Calculated properties

pyrochlore Y₂Hf₂O₇ by r2SCAN → mean Y Bader volume 12.7 Å³, mean Hf Bader volume 9.9 Å³, mean O Bader volume 14.0 Å³
Sr4Pt3Ge in Pmm2 by r2SCAN → mean Sr Bader volume 20.7 Å³, mean Pt Bader volume 35.7 Å³, mean Ge Bader volume 31.6 Å³
AgFeF₄ in Pmna by r2SCAN+U → mean Ag Bader volume 20.6 Å³, mean Fe Bader volume 7.2 Å³, mean F Bader volume 13.3 Å³
ordered Sr₀.₇₅Ca₀.₂₅ in Pmmm by r2SCAN → mean Sr Bader volume 46.2 Å³, mean Ca Bader volume 73.4 Å³
YCl₃ in C2/m by r2SCAN+rVV10 → mean Y Bader volume 13.9 Å³, mean Cl Bader volume 34.2 Å³
Cs2TeI2Br4 in I4/mmm by r2SCAN+rVV10 → mean Cs Bader volume 39.3 Å³, mean Te Bader volume 20.4 Å³, mean I Bader volume 46.9 Å³, mean Br Bader volume 39.0 Å³
LaAgZnAl in F-43m by r2SCAN → mean La Bader volume 21.3 Å³, mean Ag Bader volume 23.4 Å³, mean Zn Bader volume 20.4 Å³, mean Al Bader volume 19.8 Å³
Sn₃Te₂Se in P-3m1 by r2SCAN+rVV10 → mean Sn Bader volume 25.0 Å³, mean Te Bader volume 37.0 Å³, mean Se Bader volume 30.4 Å³